Simulation summary

Calculations on a neutral Hf-on-Te antisite (next to 1 Hf and 2 Zr) in a sheet of HfZrS2Te2 (36-atom cell) with HISS yield a theoretical ε(lowest unoccupied) − ε(highest occupied) of 0.251 eV. Calculations on a Sc6Sb5Se(010) slab in C2/m, monoclinic (6.1 Å thick layer) with r2SCAN+D3(BJ)-ATM yield an electron work function of 4.25 eV. With PET-MAD-S 1.6 (machine-learned potential), we obtain for Y2Sc2BiTe3 in Cmmm, orthorhombic an atomic volume of 28.0 Å3/atom. With SCAN+rVV10, we obtain for Pd incorporated on the Pt sublattice in V6PtIn in Pm-3, cubic (1 of 4 replaced) a mean density of states in a window of roughly ±0.4 eV centred on E_F of 1.149 states/eV per atom. With r²SCAN, we obtain for La2SiO5 in P21/c a formation energy of -3.61 eV atom⁻¹. With MS-B86bl, we obtain for an AuCuIn(110) slab in I4mm, tetragonal (9.6 Å thick layer) (remark: doubtful: it includes the strain energy of another functional's geometry) a surface energy per unit area of 0.49 J m⁻². With GGA-PBEsol, we obtain for a LaZn4(110) slab in Cmcm, orthorhombic (21.3 Å thick layer) a surface energy per unit area of 1.09 J m⁻². With r²SCAN, we obtain for a neutral C interstitial in Hf2Zr2Al3 in Cmmm (28-atom cell) a mean density of states in a window of roughly ±0.4 eV centred on E_F of 0.542 states/eV per atom. Calculations on a Fe4Pt(110) slab in I4/m, tetragonal (13.8 Å thick layer) with r²SCAN yield a magnetic moment per atom of 2.46 μB/atom. With r2SCAN+rVV10, we obtain for TiMo3S7Te in P3m1, trigonal a mean density of states in a window of roughly ±0.4 eV centred on E_F of 0.183 states/eV per atom, a spin polarization near E_F of 34.44 % and a largest local magnetic moment (spin contribution) of 0.475 μB. With HSE, we obtain for a neutral vacancy on the Ge sublattice in Ba4GeP in Fddd, orthorhombic (24 atoms per supercell) a mean density of states in a window of roughly ±0.4 eV centred on E_F of 0.587 states/eV per atom. Calculations on F substituting for B (4-fold site) in MgB4 in Pnma (1 in 32) with M08-HX yield a theoretical largest gap near E_F of 2.462 eV and a theoretical ε(lowest unoccupied) − ε(highest occupied) of 2.462 eV. With WC, we obtain for ordered HfGa0.5Al1.5 in R-3m, rhombohedral a mean density of states in a window of roughly ±0.4 eV centred on E_F of 0.365 states/eV per atom. Calculations on an ordered Ba0.5Sr0.5ZnSi0.5Sn0.5(11-20) slab in P3m1, trigonal (8.9 Å thick layer) with vdW-DF2 (remark: doubtful: it includes the strain energy of another functional's geometry) yield a surface energy per unit area of 0.72 J m⁻². With HSE06+D3(BJ), we obtain for As incorporated on the Se sublattice (site 1 of 2) in CuSe2Br in P2_1/c, monoclinic (1 of 16 replaced) a theoretical ε(lowest unoccupied) − ε(highest occupied) of 0.965 eV, a total magnetic moment per cell of 1 μB and a largest local magnetic moment (spin contribution) of 0.282 μB. With HSE, we obtain for an ε-Au3In(001) slab (5.1 Å thick layer) an electron work function of 4.67 eV.